DFT results

Q: What does r2SCAN+rVV10 with HSE06 band edges give for tetragonal AgLaOS (001)/double perovskite Ca3WO6 (001)?
A: The valence offset (film less substrate) is 2.24 eV and the conduction offset (film less substrate) is 0.0153 eV.

Task: estimate the r2SCAN+rVV10 with HSE06 band edges result for trigonal BeF2 (10-11)/cubic perovskite RbCaF3 (100).
Answer: valence offset (film less substrate) -1.71 eV and conduction offset (film less substrate) 0.635 eV

Q: What does r2SCAN+rVV10 with HSE06 band edges give for cubic CaSe (100)/tetragonal KGa3 (112)?
A: The valence offset (film less substrate) is -1.56 eV and the conduction offset (film less substrate) is 0.768 eV.

Q: What does r2SCAN+rVV10 with HSE06 band edges give for F-43m ZnS(110) on P42/mnm TiO2(110), fit 2?
A: The valence offset (film less substrate) is 1.86 eV and the conduction offset (film less substrate) is 1.89 eV.

Task: estimate the r2SCAN+rVV10 with HSE06 band edges result for cubic CdSe (110)/cubic CuI (110).
Answer: valence offset (film less substrate) -0.621 eV and conduction offset (film less substrate) -1.79 eV

Task: estimate the r2SCAN+rVV10 with HSE06 band edges result for cubic Si (111)/GaSe (0001) (P63/mmc), lattice match 2.
Answer: valence offset (film less substrate) 0.618 eV and conduction offset (film less substrate) -0.0600 eV
Experiment gives the interface of Si with GaSe a valence band offset of 0.74 eV (in size, amorphous Si on cleaved GaSe, photoemission) and a conduction band offset of 0.2 eV (in size, amorphous Si on cleaved GaSe, photoemission).

Task: estimate the r2SCAN+rVV10 with HSE06 band edges result for cubic BaZrO3 (110)/cubic InP (110).
Answer: valence offset (film less substrate) -2.57 eV and conduction offset (film less substrate) 0.730 eV

Task: estimate the r2SCAN+rVV10 with HSE06 band edges result for F-43m SiGe(110) on P42/mnm SnO2(110).
Answer: valence offset (film less substrate) 3.18 eV and conduction offset (film less substrate) 1.33 eV

Task: estimate the r2SCAN+rVV10 with HSE06 band edges result for B1 MgO (100)/cubic Mg3NF3 (100).
Answer: valence offset (film less substrate) -1.11 eV and conduction offset (film less substrate) 0.0987 eV

Q: What does r2SCAN+rVV10 with HSE06 band edges give for cubic AgCl (100)/cubic LaAlO3 (100)?
A: The valence offset (film less substrate) is 1.11 eV and the conduction offset (film less substrate) is -1.40 eV.

Task: estimate the r2SCAN+rVV10 with HSE06 band edges result for F-43m ZnSe(110) on F-43m BeS(110).
Answer: valence offset (film less substrate) 1.03 eV and conduction offset (film less substrate) -0.709 eV

Q: What does r2SCAN+rVV10 with HSE06 band edges give for orthorhombic NaAlF4 (010)/rhombohedral LaSb5O12 (10-14)?
A: The valence offset (film less substrate) is -2.14 eV and the conduction offset (film less substrate) is 2.45 eV.